{"formula": "Fe2Sn13", "sg": "P-1", "xc": "r2SCAN meta-GGA", "maximum local magnetic moment [Bohr magnetons]": 1.86, "J_s [T]": 0.00, "magnitude of the spin polarisation of the Fermi-level density of states [%]": 0.00, "energy change from FM to the most stable non-FM ordering [meV per magnetic atom]": -5}